Calculated properties

Compound  Case  Functional  Result
gaseous PO(OMe)  name: methoxooxophosphorus  ωB97X-D3(BJ)  Hirshfeld charge on the P atom 0.39 e; Hirshfeld charge on the lone O on the central P -0.36 e; Hirshfeld charge on the methoxo ligand -0.04 e
gaseous P(vinyl)3  name: trivinylphosphine  ωB97X-D3(BJ)  Hirshfeld charge on the P atom 0.13 e; least positive Hirshfeld charge on one vinyl ligand -0.06 e; most positive Hirshfeld charge on one vinyl ligand -0.02 e